Computed values

[r²SCAN] CsRbCa2Sb2 (space group P4mm, no. 99): volume per atom = 43 A^3/atom